Calculated properties

tetragonal (P42/nmc) HfO2 with Sc on 18.8% of the cation sites and compensating vacancies on 4.69% of the O sites, stress-free, one quasi-random Hf26Sc6O61 cell by r2SCAN+rVV10 (remark: this method missed its lab check; the polar phase is strongly distorted; a more distorted form of the stress-free polar phase is lower; the tetragonal cell is distorted, and is tetragonal only on average; nearer to cubic than to tetragonal) => energy referenced to the polar Pca21 structure -36.9 meV per formula unit
gas-phase reaction Rh(hfac)3 + H2 → RhH(hfac)2 + Hhfac, hfac: hexafluoroacetylacetonato by PBE0-D3(BJ) => magnitude of the imaginary vibrational frequency at the first-order saddle point 335 1/cm, breaking H-H bond length in the transition state 0.759 Å, RTS(Rh-O) for bond breaking 2.776 Å, transition-state O-H bond length (bond being formed) 1.907 Å, transition-state Rh-H bond length (bond being formed) 2.247 Å
SiMe2(NMe2)2 adsorbed on AlN(0001), with NH2 on three in four of the top Al atoms and NH3 on the rest, coverage 1.00 per nm², intact by r2SCAN+rVV10 (remark: the slab has an unscreened polarization field) => nearest nonbonded approach of adsorbate H to surface N 2.61 Å, largest-magnitude change in Si-N bond length on adsorption (signed) 0.034 Å, largest-magnitude change in C-N bond length on adsorption (signed) 0.015 Å, largest-magnitude change in C-H bond length on adsorption (signed) 0.013 Å
hafnium disilicide (Cmcm), glide by [100] on the (001) slip plane, slip between adjacent atomic layers 1.82 Å apart, cell setting with c < a < b by DFT (r2SCAN) (remark: not checked against measurements) => unstable SFE with both in-plane and out-of-plane relaxation 1375 mJ/m², normalised shear displacement at the peak of the γ-line, relaxed laterally and along the normal 0.67
a free-standing (101) film of 6 cation layers cut from tetragonal (P42/nmc) ZrO2, indexed on a 3.6 × 3.6 × 5.2 Å cell, bare, doped with 1 Si for Zr per 45 Å² cell, dopants in the second cation layer by r2SCAN on r2SCAN+rVV10 geometries (remark: the same calculation in r2SCAN+rVV10 missed its lab check) => E_seg(Si) relative to a mid-film site (negative means segregation is preferred) -0.175 eV per Si
an isolated pair of neutral Nb and Tc atoms, lowest electronic state found, head-on collision, by centre-of-mass energy by scalar-relativistic Hartree-Fock (remark: not checked against measurements) => distance of closest approach at 3000 eV 0.4759 Å
BaAg5 (P6/mmm), r2SCAN structure by LAK + Boltzmann transport with a constant relaxation time (remark: the same calculation in r2SCAN missed its lab check on Hall coefficients for a constant mean free path; a component's sign depends on the scattering that is assumed; so anisotropic that a polycrystal's value can lie far from the mean) => normal Hall coefficient at 295 K (low field along a, negative for n-type conduction) 0.752 ×10⁻¹⁰ m³/C, RH (ordinary, B → 0, B ∥ c, T = 295 K, negative if electron-like) -7.42 ×10⁻¹⁰ m³/C, direction-averaged ordinary low-field Hall coefficient RH at 295 K (negative for electrons) -1.97 ×10⁻¹⁰ m³/C
Si_2O≡Si dangling bond near the Si(001)/HfO2 interface, 0.4 Å into the Si from interface 1, the upper (001) face of Si against HfO2, total charge 0, reaction: Si• + HF → Si-F + H by r2SCAN+rVV10 (remark: one path at one site in one model; the released atom ends up bonded, not free; an end point may not be fully relaxed; the reactants have a lower arrangement; not checked against measurements) => reaction energy, ΔE -1.08 eV
gaseous GeH4, name: germane by CCSD(T)//ωB97X-D3(BJ) (remark: not checked against measurements) => adiabatic ionisation potential (AIP) for forming the rearranged cation 10.39 eV
amorphous In-Ga-Zn oxide (In:Ga:Zn = 1:4:1), Ga atom (bonded to 4 O at 1.81 to 1.87 Å), defect-free, quenched sample 1 by LAK on r2SCAN geometries (remark: such values missed their lab check; a learned potential made the glass) => ⁷¹Ga QCC (C_Q) 18.5 MHz
H_i in a-In-Ga-Zn-O (In:Ga:Zn = 1:3:2), structure 3, 168 atoms per cell by hybrid DFT (HSE06) (remark: a learned potential made the glass; the activation energy is too high, to judge by measurements) => long-range migration barrier from the lowest-energy site, charge state +1 1.84 eV
the reaction H2O* + Cl* → HCl* + OH* on Al-terminated γ-TiAl(110) by r2SCAN+rVV10//rev-vdW-DF2 (remark: the same calculation in rev-vdW-DF2 missed its lab check; a lower minimum lies just before the saddle; the slab's lower magnetic state isn't used) => activation barrier with respect to the separately adsorbed reactants 0.63 eV
amorphous SiO2 with 4.1 OH per nm², reaction O-[C4H12NSi]* + Ru(EtCp)(NC4H4) → O-Ru(NC4H4)* + [C4H12NSi]EtCp (Ru(EtCp)(NC4H4) = (ethylcyclopentadienyl)(pyrrolyl)ruthenium) at a full inhibitor layer of bis(dimethylamino)dimethylsilane (bound by SiMe2(NMe2)2 + H* → SiC4H12N* + C2H7N; 2.1 per nm²), 1.45 nm² cell, gas at 10 Pa by transition-state theory on HSE06-D3(BJ)//r2SCAN+rVV10 (remark: not checked against measurements; a higher saddle may lie on the way; from a constrained structure, not a true saddle; one patch of a glass that a learned potential made; the slab has a lower form; with estimated vibrations) => lg(r_net / s⁻¹) per site, competing pathways excluded, T = 150 °C -41.0, lg(r_net / s⁻¹) per site, competing pathways excluded, T = 250 °C -33.6, lg(r_net / s⁻¹) per site, competing pathways excluded, T = 350 °C -28.5
wurtzite AlN containing 12.5 at.% boron relative to total cations, σ = 0, single SQS configuration, Al42B6N48 by r2SCAN+rVV10 => effective coordination number of aluminum 4.0, d_mean(Al), bond length 1.879 Å, effective coordination number of boron 3.9, d_mean(B), bond length 1.657 Å, effective coordination number of nitrogen 3.7, d_mean(N), bond length 1.833 Å
indium gallium zinc oxide (P2/m), lithium substituting for zinc paired with a vacancy on the indium sublattice (Li_Zn–V_In), cation-ordered structure, In site coordinated by 6 O, average distance 2.19 Å, total magnetic moment 3 μB for q = +1 and 2 μB for q = 0 by HISS + one-dimensional multiphonon theory with HSE06 coupling (remark: the same atoms are lower as another defect; the carrier changes its orbital on the way; from an extrapolated curve; such values missed their lab check badly, and real capture can be far faster) => σp(T = 300 K) for direct multiphonon capture of a hole at a defect of charge 0 6.1e-15 cm²
SiGe:P (F-43m, [P] = 1.5×10²¹ cm⁻³, 6.25% of the Ge sublattice), ordered alloy phase, periodic dopants in the neutral charge state, undoped r2SCAN lattice vectors, spin-orbit effects omitted by HSE06 on r2SCAN geometries (remark: not checked against measurements) => host-core-aligned shift of the valence band maximum (VBM) with doping -0.113 eV, unfolded spectral weight of the valence band maximum 97 %, percentage contribution of phosphorus to the valence band maximum (VBM) 2.3 %, conduction-band shift ΔEc relative to the undoped crystal, aligned at the host cores -0.138 eV, CBM spectral weight 97 %, P contribution to the conduction band minimum 5.6 %
CH2CH2OH adsorbed on Mo(110) with a precoverage of 2.7 CH2CHCH2 nm⁻², in-plane cell area 1.12 nm² by r2SCAN+rVV10//rev-vdW-DF2 (remark: the same calculation in rev-vdW-DF2 missed its lab check on clean surfaces) => formation energy taking CH4(g), H2O(g) and H2(g) as reference states 1.37 eV, change in adsorbate binding energy from the clean surface (positive = weakened, negative = strengthened) 0.46 eV
Σ7 (111) twist grain boundary in diamond-cubic Ge by DFT-PBEsol (remark: not checked against measurements; may depend on the cell's size) => grain boundary energy 0.446 J/m²
gaseous BF2(OH), name: difluoro(hydroxy)borane by binary-encounter-Bethe (BEB) theory on Hartree-Fock orbitals with an ωB97M-V threshold (remark: not checked against measurements) => total ionization cross section at an incident electron energy of 15 eV 0.0457 Å², total ionization cross section at an incident electron energy of 20 eV 0.440 Å², total ionization cross section at an incident electron energy of 30 eV 1.91 Å², total ionization cross section at an incident electron energy of 50 eV 3.66 Å², total ionization cross section at an incident electron energy of 70 eV 4.44 Å², total ionization cross section at an incident electron energy of 100 eV 4.83 Å²
reaction Ni(tmeda)Cl* + AlH(CH3)2Cl* → NiH(tmeda)Cl* + Al(CH3)2Cl* on Al/Ni-terminated NiAl(110), tmeda: tetramethylethylenediamine by rev-vdW-DF2 (remark: this method puts whole depositions too far uphill) => energy of reaction with all species adsorbed separately -0.83 eV
amorphous In-Zn oxide (In:Zn = 1:3), O atom (bonded to 2 In and 1 Zn; 3.93 Å from the defect) at an O vacancy (charge 0; the missing O was bonded to 1 In and 3 Zn; nearest metals Zn at 1.6 Å, Zn at 1.8 Å, In at 1.9 Å, Zn at 3.1 Å and Zn at 3.2 Å) by HSE06 on r2SCAN geometries (remark: such values missed their lab check; a learned potential made the glass; it may ionize in a larger cell) => oxygen-17 quadrupolar coupling C_Q 4.27 MHz
gaseous SiH3F, name: fluorosilane by ωB97X-D3(BJ) => r(Si-H) (center to ligand) 1.479 Å, silicon–fluorine distance 1.606 Å, ∠F–Si–H 108 degrees, ∠H–Si–H 111 degrees
metallic rhodium (Fm-3m), interstitial B atom at an intrinsic stacking fault (ISF) on (111) by PBEsol on r2SCAN geometries (remark: not checked against measurements) => defect–fault interaction energy at the energetically preferred fault site, negative if attractive 0.255 eV, segregation energy at the lowest-energy site near the fault (negative = bound) 0.019 eV
gas-phase reaction Al(CH3)2Cl → Al(CH2)Cl + CH4 by transition-state theory on ωB97M-V//PBE0-D3(BJ) with Lindemann falloff (remark: this method missed its lab check on main-group rates) => log10(k/s⁻¹) at 300 °C and 100 Pa N2 -18.8
TaC (Fm-3m), Ru migration by the vacancy mechanism, on Ta's site, paired with a vacancy of Ta by DFT (r2SCAN) => Bader charge on Ru at the saddle point 0.48 e, magnetic moment of Ru at the transition state 0.0 μ_B, V_rel (saddle point) 4.8 Å³, d_min(Ru-C) at the TS 2.00 Å
m-hafnium dioxide, carbon substituting for oxygen paired with magnesium substituting for hafnium (C_O–Mg_Hf), ground-state configuration in each charge state by DFT (r2SCAN) (remark: the supercell may bias an open shell's anisotropy; not checked against measurements) => biaxial strain coefficient of the formation energy ((001) plane, tensile strain positive) in charge state +1, Fermi energy at the valence-band maximum 14 meV/%, dE^f/dε under [100] uniaxial tension, charge state +1, EF = EV -52 meV/%
SiH2Cl adsorbed on the mixed cobalt/silicon-terminated (100) face of CoSi already covered with 8.5 chlorine atoms per square nanometer, in-plane cell area 1.17 nm² by RPBE//rev-vdW-DF2 (remark: the same calculation in rev-vdW-DF2 missed its lab check on clean surfaces; the surface itself rearranges; the layer rearranges into a higher form than its reference, and a lower one may exist) => formation energy taking SiH4(g), HCl(g) and H2(g) as reference states 0.78 eV, change in adsorbate binding energy from the clean surface (positive = weakened, negative = strengthened) 2.17 eV
Ga-doped polar orthorhombic Hf0.5Zr0.5O2 (Pca2₁) with Ga on 6.25% of cation sites and charge-compensating vacancies on 1.56% of O sites, epitaxially strained to the (111) plane of the polar phase at +3% biaxial strain, in its own lowest-energy orientation, single Hf15Zr15Ga2O63 SQS by DFT-PBEsol (remark: not checked against measurements; the best-oriented polar phase is strongly distorted) => energy difference with respect to the film in the monoclinic phase 45.3 meV per formula unit
gaseous Ru(CO)2, name: dicarbonylruthenium by ωB97M-V//ωB97X-D3(BJ) (remark: not checked against measurements; unsure, as CCSD(T) disagrees) => adiabatic ionization energy (AIE) 7.21 eV
one Pb atom on free-standing pristine monolayer 1H-MoS2 by rev-vdW-DF2 on r2SCAN+rVV10 geometries (remark: the same calculation in r2SCAN+rVV10 missed its lab check) => binding energy at the most stable site, relative to the free atom (positive = bound) 1.16 eV, transition-state energy for penetration relative to the free atom 5.76 eV
gaseous SeOBr, name: bromooxoselenium by CCSD(T)//ωB97X-D3(BJ) (remark: not checked against measurements) => IE_v 9.27 eV, adiabatic ionization energy (AIE) 9.23 eV, vertical electron affinity EA_v 1.91 eV
the gas-phase reaction SiH2Cl2 → SiH2Cl + Cl by a collision-limit estimate on ωB97M-V//PBE0-D3(BJ) (remark: not checked against measurements) => log10(k∞,max/s⁻¹) at 200 °C -34.3, log10(k∞,max/s⁻¹) at 300 °C -25.4, log10(k∞,max/s⁻¹) at 400 °C -19.0